With r2SCAN, we obtain for rutile O₂W (space group No. 136) a density of electronic states g(E) within roughly 0.2 eV on either side of the Fermi level of 0.240 states/eV per atom, a Voigt–Reuss–Hill shear modulus of 160.6 GPa, a Young's modulus (Voigt–Reuss–Hill average) of 412.2 GPa, an elastic stiffness c11 of 465.2 GPa, an elastic stiffness c12 of 350.4 GPa and an elastic stiffness c13 of 172.3 GPa.